Simulation summary

RPBE ΔSCF on r2SCAN+rVV10 geometries run on Ir(111) surface with a 1/4 ML (2×2) oxygen overlayer in fcc hollow sites, surface Ir atom (bonded to 9 Ir, and to O of the adsorbate; 1.2 Å below the adsorbate-free surface's top heavy atom; one of 2 alike) beside intact adsorbed CF3COOH, adsorbed at an areal density of 0.98/nm² (remark: its lab check passed, but had no case like this; at best metastable, as a reacted form is lower; a bond of the surface opens) finished: E_B(Ir 4f7/2) (E_F = 0, calibrated to one experimental line) = 60.70 eV, Ir 4f7/2 BE shift from the substrate signal = -0.11 eV